With r²SCAN+rVV10, we obtain for a surface O atom (bonded to H and Si, and to Al of the adsorbate; donating an H bond to O; level with the adsorbate-free surface's top heavy atom) beside intact adsorbed Al2Cl6 on α-cristobalite SiO₂(101) surface with 4.9 single silanol groups per nm² (coverage 0.61 per nm²) (remark: partly dissociated, with a bond stretched by over 18%; at best metastable, as a reacted form is lower) an internuclear distance of the oxygen-hydrogen bond of 0.99 Å, an internuclear distance of the oxygen-silicon bond of 1.71 Å, an O–Al bond length to the adsorbate of 1.86 Å and a H···A contact length of the donated hydrogen bond (A = O) of 2.08 Å.